Calculated properties

r2SCAN+rVV10 gives wurtzite ZnO with Ge on 2.08% of the cation sites and compensating vacancies on 2.08% of the cation sites (stress-free, one quasi-random Zn46GeO48 cell) a mean Z*⊥(Zn), perpendicular to c of 2.08 e, a mean BEC of Zn along c of 2.13 e, a mean Z*⊥(Ge), perpendicular to c of 3.16 e, a mean BEC of Ge along c of 3.47 e, a mean Z*⊥(O), perpendicular to c of -2.06 e and a mean BEC of O along c of -2.11 e.